Simulation summary

formula  space group  system  functional  result
vanadium cobalt antimonide (V$_{4}$Co$_{5}$Sb$_{5}$)  I$\bar{4}$, No. 82  (100) plane strained biaxially by +1%  PET-OMat-S (machine-learned potential)  E$_{strained}$ − E$_{unstrained}$ 2.461 meV/atom; average in-plane stress (σ$_{xx}$ + σ$_{yy}$)/2 (tensile > 0) 2.236 GPa
Na$_{2}$CN$_{2}$  C2/m, No. 12  (001) plane strained biaxially by +2%  PET-OMat-S (machine-learned potential)  E$_{strained}$ − E$_{unstrained}$ 2.422 meV/atom; average in-plane stress (σ$_{xx}$ + σ$_{yy}$)/2 (tensile > 0) 1.386 GPa
GaAl$_{4}$N$_{2}$P$_{3}$  I$\bar{4}$m2, No. 119  +1% [001] uniaxial strain  DFT-r2SCAN  E$_{strained}$ − E$_{unstrained}$ 0.448 meV/atom; σ$_{uniaxial}$ (tensile > 0) 0.955 GPa
ZrNi$_{3}$Ge$_{2}$Si$_{2}$  Pm, No. 6  applied [010]–[100] shear of +3.6%  SevenNet-l3i5 (machine-learned potential)  E$_{strained}$ − E$_{unstrained}$ 2.717 meV/atom; shear stress σ$_{s}$ 1.651 GPa
Y$_{3}$Ru$_{2}$In intermetallic  P4/mmm, No. 123  +1% [100] uniaxial strain  PET-MAD-S 1.6 (machine-learned potential)  E$_{strained}$ − E$_{unstrained}$ 1.078 meV/atom; σ$_{uniaxial}$ (tensile > 0) 1.538 GPa
Sc2Ti3N4  P-3m1  +1% biaxial strain in the (0001) plane  MACE-MPA-0 (machine-learned potential)  E$_{strained}$ − E$_{unstrained}$ 3.221 meV/atom; average in-plane stress (σ$_{xx}$ + σ$_{yy}$)/2 (tensile > 0) 4.455 GPa
Mn$_{2}$Ni$_{3}$ intermetallic  R$\bar{3}$m, No. 166  (10$\bar{1}$0) plane strained biaxially by -1.2%  MEAM (force field)  E$_{strained}$ − E$_{unstrained}$ 2.808 meV/atom; average in-plane stress (σ$_{xx}$ + σ$_{yy}$)/2 (tensile > 0) -3.328 GPa
C$_{5}$H$_{4}$N$_{2}$O$_{2}$  P2$_{1}$/m, No. 11  -1% [010] uniaxial strain  r2SCAN+D3(BJ)  E$_{strained}$ − E$_{unstrained}$ 0.077 meV/atom; σ$_{uniaxial}$ (tensile > 0) -0.252 GPa